Calculated properties

Formula, Case, Theory, Remark, ΔBE(Be 1s) vs. defect-free bulk [eV]
α-beryllium oxide, "missing O atom (v_{O}), charge -2, atom: Be with 3 O at 1.60 to 1.71 Å and 3 Be at 2.11 to 2.23 Å, 2.1 Å from the defect", HSE06 ΔSCF on r²SCAN geometries, "such values missed their lab check, which had only other elements", -3.24